DFT results

compound; symmetry; case; functional; result
CuScO2; R-3m, #166; with the lattice vectors of NaScO2; PBEsol; "mean nearest-neighbour distance 2.203 Å; mean distance between the copper site and the 6 closest atoms 2.420 Å"
hawleyite (CdS); -; ε_biax = -3.6% in the (001) plane, all other strains zero; PBEsol; "mean nearest-neighbour distance 2.466 Å; minimum distance from S to its nearest neighbors 2.466 Å; distance from S to its farthest first-shell neighbor 2.466 Å"
AuAl2; Fm-3m, #225; with the lattice vectors of AuIn2; PBEsol; "mean nearest-neighbour distance 2.830 Å; mean distance between the aluminum site and the 4 closest atoms 2.830 Å"
LaLiSi3; I4mm, #107; with the lattice vectors of LaRhSi3; PBEsol; "mean nearest-neighbour distance 2.588 Å; mean distance between the lithium site and the 5 closest atoms 2.453 Å"
hexagonal InN; -; ε_biax = +3% in the (0001) plane, all other strains zero; PBEsol; "mean nearest-neighbour distance 2.194 Å; minimum distance from N to its nearest neighbors 2.194 Å; distance from N to its farthest first-shell neighbor 2.201 Å"
NaNbS2; P6_3/mmc, #194; with the lattice vectors of NaNbSe2; PBEsol; "mean nearest-neighbour distance 2.654 Å; mean distance between the sulfur site and the 6 closest atoms 2.768 Å"
HfC2; P6/mmm, #191; with the lattice vectors of HfB2; PBEsol; "mean nearest-neighbour distance 2.036 Å; mean distance between the carbon site and the 3 closest atoms 1.805 Å"
B2NAs; P-4m2, #115; ε_biax = +2% in the (001) plane, all other strains zero; r2SCAN; "mean nearest-neighbour distance 1.811 Å; minimum distance from As to its nearest neighbors 1.993 Å; distance from As to its farthest first-shell neighbor 1.993 Å"
ZrC; Fm-3m, #225; with the lattice vectors of TaC; PBEsol; "mean nearest-neighbour distance 2.220 Å; mean distance between the zirconium site and the 6 closest atoms 2.220 Å"
YPb3; Pm-3m, #221; with the lattice vectors of YIn3; PBEsol; "mean nearest-neighbour distance 3.230 Å; mean distance between the lead site and the 12 closest atoms 3.230 Å"
Lu; P6_3/mmc, #194; +2% uniaxial deformation along [0001], cell otherwise fixed; PBEsol; "mean nearest-neighbour distance 3.375 Å; minimum distance from Lu to its nearest neighbors 3.375 Å; distance from Lu to its farthest first-shell neighbor 3.443 Å"
WTaC2; Imm2, #44; with the lattice vectors of WMoC2; PBEsol; "mean nearest-neighbour distance 2.158 Å; mean distance between the tantalum site and the 6 closest atoms 2.195 Å"